DFT results

| Crystal | Symmetry | Case | Theory | Remark | Result |
|---|---|---|---|---|---|
| hexagonal MoP (molybdenum monophosphide) | P-6m2 | Nb solute, chemical-potential range limited by precipitation of the pure elements or by vacancies forming spontaneously, without other compounds as competing phases | r2SCAN | this method missed its lab check; this route is in doubt | equilibrium activation energy for diffusion by the Mo vacancy mechanism, relative to its most stable site (Mo-rich limit) 6.35 eV; activation energy for Mo-vacancy-mediated diffusion at equilibrium under P-rich conditions, referenced to the most stable site 4.94 eV |
| orthorhombic MoN (molybdenum mononitride) | Pnma | Ca solute, chemical-potential range limited by precipitation of the pure elements or by vacancies forming spontaneously, without other compounds as competing phases | optB86b-vdW on r2SCAN geometries | the same calculation in r2SCAN missed its lab check; the perfect host can distort, which makes this less sure; this route is in doubt | equilibrium activation energy for diffusion by the Mo vacancy mechanism, relative to its most stable site (Mo-rich limit) 3.74 eV; activation energy for Mo-vacancy-mediated diffusion at equilibrium under N-rich conditions, referenced to the most stable site 2.67 eV |